DFT results

orthorhombic Ti3Sn, (110) facet, TiSn-terminated, with Ti beneath by r2SCAN meta-GGA → work function 4.4 eV